According to r2SCAN-L, interstitial C (C$_{i}$) in MnP-type nickel germanide has a change in total magnetization of the cell upon insertion of one C atom of 0.00 μB.
According to PBEsol, B$_5$CN$_4$(0 1 3) surface (No. 51) has a WF of 4.34 eV.
At the HSE06 level, Y$_4$O$_3$I$_4$ (No. 25) shows a calculated min. direct gap of 1.71 eV and a calculated band-gap energy (incl. SOC) of 1.54 eV.
According to r2SCAN, NaZr$_6$C$_2$ (No. 164) (remark: the magnetic order is undecided) has a maximum local magnetic moment of 0.30 μB, a saturation magnetization of 0.03 T, a magnitude of the spin polarization at the Fermi level of 1 % and an energy of the lowest non-ferromagnetic order relative to the ferromagnetic state of 0.0 meV per magnetic atom.
According to r2SCAN, Rh$_3$RuO$_6$ (No. 146) has a magnetization M of 0.00 μ_B/atom.
At the r2SCAN+rVV10 level, RbScAl$_4$CSe$_6$(1 1 0) surface (No. 216) shows an E$_{surf}$ of 0.80 J m⁻².
According to PBEsol, ScTi2Al3 (Cmmm) has an incompressibility of 104 GPa.
At the DD-r2SCANH with spin-orbit coupling level, La$_3$TaS$_7$ (No. 173) shows a DD-r²SCANH direct–fundamental gap difference E$_g$,dir − E$_g$ of 0.00 eV.
At the r2SCAN level, MgMn$_8$Al$_5$S (No. 139) shows a density ρ of 4.80 g/cc, a decomposition energy (negative if stable) of 149 meV atom⁻¹, an E$_{coh}$ per atom of 3.53 eV/atom and a density of states at the Fermi level of 0.52 per eV per atom.
At the r2SCAN+rVV10 level, CsNb8Si2Te8 (P4/m) shows a density ρ of 6.29 g/cc, a decomposition energy (negative if stable) of -54 meV atom⁻¹, an E$_{coh}$ per atom of 5.25 eV/atom and a density of states at the Fermi level of 0.15 per eV per atom.
At the HSE06 level, Ba3Sr9Bi4Br12 (Pmmm) shows an enthalpy of formation of -1.89 eV/atom.
According to r2SCAN, W$_{25}$Mo$_3$GeAs (No. 99) has a magnetization M of 0.00 μ_B/atom.
According to HSE06, Cu$_3$ZnInSnO$_6$ (No. 188) has a calculated min. direct gap of 1.85 eV, a calculated band-gap energy (incl. SOC) of 1.82 eV, a density ρ of 6.28 g/cc and a decomposition energy (negative if stable) of 8 meV atom⁻¹.
According to r2SCAN, Hf$_4$Ti$_2$TlPbB$_{10}$ (No. 156) has a volume per atom of 11.9 Å3/atom.
According to r2SCAN+rVV10, Zr$_2$In$_2$Si$_3$Te (No. 11) has a Wulff-shape surface energy Σγ_hkl A$_{hkl}$/ΣA_hkl of 0.59 J m⁻², a Wulff area ratio A$_{hkl}$/A$_{total}$ for the dominant form of 66 %, a flatness of the equilibrium crystal habit of 3.78, an elongation of the equilibrium crystal shape of 1.09, a Wadell sphericity of the Wulff polyhedron of 0.68 and a formation energy ΔE$_f$ for a 5 nm crystallite of -0.437 eV/atom.
According to r2SCAN+rVV10, the (0001) surface of Ta(SeO3)F3 (R-3) has an E$_{surf}$ of 0.12 J m⁻².
At the r2SCAN level, Ca$_{15}$PoS$_{14}$ (No. 194) shows a magnetization M of 0.00 μ_B/atom.
According to r2SCAN, TiSnTe (No. 129) has a density ρ of 7.24 g/cc, an E$_{coh}$ per atom of 3.85 eV/atom and a density of states at the Fermi level of 0.363 per eV per atom.
At the r2SCAN level, InGaAs$_2$ (No. 26) shows a magnetization M of 0.00 μ_B/atom.
According to r2SCAN+U, Sr$_8$MgFe$_4$WO$_{20}$ (No. 85) has an enthalpy of formation of -2.58 eV/atom.
At the r2SCAN level, CuAlGeSiP$_4$ (No. 82) shows a volume per atom of 18.9 Å3/atom.
According to r2SCAN+U, ScIrMo2O8 (C2/m) has an enthalpy of formation of -2.15 eV/atom.
At the r2SCAN+rVV10 level, LiSiON (Pca21) shows a magnetization M of 0.00 μ_B/atom.
At the r2SCAN level, Ru$_3$ZnGe$_2$ (No. 65) shows a density ρ of 10.56 g/cc, a decomposition energy (negative if stable) of 44 meV atom⁻¹, an E$_{coh}$ per atom of 4.86 eV/atom and a density of states at the Fermi level of 0.73 per eV per atom.